DFT results

| Formula | Case | Theory | Remark | Result |
|---|---|---|---|---|
| R3m phase of InGaZnO4 with yttrium impurities occupying 6.25% of the gallium lattice sites (7.7×10²⁰ per cm³) | crystal with Ga and Zn in separate layers, periodic array of neutral dopants, at the undoped r2SCAN lattice, no spin-orbit coupling | LAK on r2SCAN geometries | not checked against measurements | conduction electron group velocity as a fraction of the undoped band's at the filling level for one electron per dopant atom, corrected for folding by the dopant superlattice 0.98; unfolded conduction band (CB) weight at the Fermi level for an electron density equal to the dopant density 97 %; fraction of conduction-band weight on yttrium at the level one electron per dopant would fill to 0.7 %; replaced-atom character of the undoped conduction band at the energy corresponding to a filling of one electron per dopant 1.0 % |
| Si-doped GaAs (F-43m, 6.9×10²⁰ cm⁻³, 3.12% of As sites substituted) | periodic array of neutral dopants, at the undoped r2SCAN lattice, no spin-orbit coupling | DFT (r2SCAN) | not checked against measurements | band velocity renormalization v/v_undoped at the Fermi surface (corrected for Brillouin-zone folding) 1; spectral weight of the unfolded band at the Fermi surface 92 %; Si-projected weight of the band at E_F 4.2 %; projection of the pristine host band onto the atom the dopant replaces, at the Fermi surface 2.3 % |
| ZnO (P63mc) with Y on 2.78% of the Zn sites (1.2×10²¹ cm⁻³) | periodic array of neutral dopants, at the undoped r2SCAN lattice, no spin-orbit coupling | DFT (r2SCAN) | not checked against measurements | band velocity renormalization v/v_undoped at the Fermi surface (corrected for Brillouin-zone folding) 1; spectral weight of the unfolded band at the Fermi surface 97 %; Y-projected weight of the band at E_F 1.4 %; projection of the pristine host band onto the atom the dopant replaces, at the Fermi surface 1.2 % |
| Y-doped In2O3 (Ia-3, 6.25% of In sites substituted, 1.9×10²¹ cm⁻³) | periodic array of neutral dopants, site beside 6 O, at the undoped r2SCAN lattice, site symmetry 2, no spin-orbit coupling | DFT (r2SCAN) | not checked against measurements; another form is close in energy, and other methods may prefer it | conduction electron group velocity as a fraction of the undoped band's at the filling level for one electron per dopant atom, corrected for folding by the dopant superlattice 0.99; unfolded conduction band (CB) weight at the Fermi level for an electron density equal to the dopant density 95 %; fraction of conduction-band weight on yttrium at the level one electron per dopant would fill to 1.3 %; replaced-atom character of the undoped conduction band at the energy corresponding to a filling of one electron per dopant 3.4 % |
| heavily doped InGaZnO4 (R3m) in which 3.1×10²¹ selenium atoms per cm³ replace 6.25% of the oxygen atoms | crystal with Ga and Zn in separate layers, periodic array of neutral dopants, site beside 1 Ga and 3 Zn, at the undoped r2SCAN lattice, site symmetry 3m, no spin-orbit coupling | HSE06 on r2SCAN geometries | not checked against measurements; another form is close in energy, and other methods may prefer it | conduction electron group velocity as a fraction of the undoped band's at the filling level for one electron per dopant atom, corrected for folding by the dopant superlattice 0.99; unfolded conduction band (CB) weight at the Fermi level for an electron density equal to the dopant density 86 %; fraction of conduction-band weight on selenium at the level one electron per dopant would fill to 2.6 %; replaced-atom character of the undoped conduction band at the energy corresponding to a filling of one electron per dopant 2.5 % |
| c-Si (Fd-3m) containing 1.5×10²¹ Te atoms per cm³ on lattice sites (3.12 at.%) | periodic array of neutral dopants, at the undoped r2SCAN lattice, no spin-orbit coupling | TASK on r2SCAN geometries | not checked against measurements; the mass is rough, as the band is strongly mixed | band velocity renormalization v/v_undoped at the Fermi surface (corrected for Brillouin-zone folding) 0.97 |
| 4H-SiC (space group P6₃mc) in which Sn replaces 2.78% of the Si atoms (1.3×10²¹ cm⁻³) | periodic array of neutral dopants, site beside 4 C (hexagonal), at the undoped r2SCAN lattice, site symmetry 3m, no spin-orbit coupling | HSE06 on r2SCAN geometries | not checked against measurements; another form is close in energy, and other methods may prefer it | conduction electron group velocity as a fraction of the undoped band's at the filling level for one electron per dopant atom, corrected for folding by the dopant superlattice 1; unfolded conduction band (CB) weight at the Fermi level for an electron density equal to the dopant density 96 %; fraction of conduction-band weight on tin at the level one electron per dopant would fill to 2.2 %; replaced-atom character of the undoped conduction band at the energy corresponding to a filling of one electron per dopant 1.9 % |
| B-doped Ge (Fd-3m, 8.1×10²⁰ cm⁻³, 1.85 at.% substitutional B) | periodic array of neutral dopants, at the undoped r2SCAN lattice, no spin-orbit coupling, conduction band edge taken at L | HSE06 on r2SCAN geometries | not checked against measurements | band velocity renormalization v/v_undoped at the Fermi surface (corrected for Brillouin-zone folding) 1; spectral weight of the unfolded band at the Fermi surface 99 %; B-projected weight of the band at E_F 1.4 %; projection of the pristine host band onto the atom the dopant replaces, at the Fermi surface 1.9 % |
| F-43m 3C-SiC with Te impurities filling 3.12% of the Si sites (N_Te = 1.5×10²¹ cm⁻³) | periodic array of neutral dopants, at the undoped r2SCAN lattice, site symmetry -43m, no spin-orbit coupling | HSE06 on r2SCAN geometries | not checked against measurements; another form is close in energy, and other methods may prefer it | band velocity renormalization v/v_undoped at the Fermi surface (corrected for Brillouin-zone folding) 0.99; spectral weight of the unfolded band at the Fermi surface 86 %; Te-projected weight of the band at E_F 17 %; projection of the pristine host band onto the atom the dopant replaces, at the Fermi surface 2.2 % |
| F-43m 3C-SiC with As impurities filling 3.7% of the C sites (N_As = 1.8×10²¹ cm⁻³) | periodic array of neutral dopants, at the undoped r2SCAN lattice, no spin-orbit coupling | DFT (r2SCAN) | not checked against measurements | band velocity renormalization v/v_undoped at the Fermi surface (corrected for Brillouin-zone folding) 1; spectral weight of the unfolded band at the Fermi surface 91 %; As-projected weight of the band at E_F 3.1 %; projection of the pristine host band onto the atom the dopant replaces, at the Fermi surface 1.1 % |
| Al-doped Si (Fd-3m, 2.3×10²⁰ cm⁻³, 0.463 at.% substitutional Al) | periodic array of neutral dopants, at the undoped r2SCAN lattice, no spin-orbit coupling | TASK on r2SCAN geometries | not checked against measurements | band velocity renormalization v/v_undoped at the Fermi surface (corrected for Brillouin-zone folding) 0.97; spectral weight of the unfolded band at the Fermi surface 90 %; Al-projected weight of the band at E_F 1.7 %; projection of the pristine host band onto the atom the dopant replaces, at the Fermi surface 0.5 % |
| F-43m 3C-SiC with Bi impurities filling 6.25% of the C sites (N_Bi = 3.0×10²¹ cm⁻³) | periodic array of neutral dopants, at the undoped r2SCAN lattice, no spin-orbit coupling | TASK on r2SCAN geometries | not checked against measurements; the mass is rough, as the band is strongly mixed | band velocity renormalization v/v_undoped at the Fermi surface (corrected for Brillouin-zone folding) 1.05 |
| SiC (polytype 4H, P63mc) with 7.6×10²⁰ cm⁻³ of As impurities at 1.56% occupancy of the Si sublattice | periodic array of neutral dopants, site beside 4 C (quasi-cubic), at the undoped r2SCAN lattice, site symmetry 3m, no spin-orbit coupling | DFT (r2SCAN) | not checked against measurements; another form is close in energy, and other methods may prefer it | band velocity renormalization v/v_undoped at the Fermi surface (corrected for Brillouin-zone folding) 0.92; spectral weight of the unfolded band at the Fermi surface 97 %; As-projected weight of the band at E_F 6.3 %; projection of the pristine host band onto the atom the dopant replaces, at the Fermi surface 0.9 % |
| InAs (F-43m) with 6.25% of the As atoms replaced by Bi (1.1×10²¹ cm⁻³) | periodic array of neutral dopants, at the undoped r2SCAN+rVV10 lattice, no spin-orbit coupling | LAK on r2SCAN geometries | not checked against measurements | conduction electron group velocity as a fraction of the undoped band's at the filling level for one electron per dopant atom, corrected for folding by the dopant superlattice 1; unfolded conduction band (CB) weight at the Fermi level for an electron density equal to the dopant density 95 %; fraction of conduction-band weight on bismuth at the level one electron per dopant would fill to 2.2 %; replaced-atom character of the undoped conduction band at the energy corresponding to a filling of one electron per dopant 2.9 % |
| Hf-doped ZnO (P63mc, 2.78% of Zn sites substituted, 1.2×10²¹ cm⁻³) | periodic array of neutral dopants, at the undoped r2SCAN lattice, no spin-orbit coupling | DFT (r2SCAN) | not checked against measurements | band velocity renormalization v/v_undoped at the Fermi surface (corrected for Brillouin-zone folding) 0.99; spectral weight of the unfolded band at the Fermi surface 98 %; Hf-projected weight of the band at E_F 1.2 %; projection of the pristine host band onto the atom the dopant replaces, at the Fermi surface 1.2 % |
| heavily doped InGaZnO4 (R3m) in which 1.4×10²¹ tin atoms per cm³ replace 11.1% of the gallium atoms | crystal with Ga and Zn in separate layers, periodic array of neutral dopants, at the undoped r2SCAN lattice, no spin-orbit coupling | LAK on r2SCAN geometries | not checked against measurements | band velocity renormalization v/v_undoped at the Fermi surface (corrected for Brillouin-zone folding) 0.99; spectral weight of the unfolded band at the Fermi surface 91 %; Sn-projected weight of the band at E_F 8.0 %; projection of the pristine host band onto the atom the dopant replaces, at the Fermi surface 1.9 % |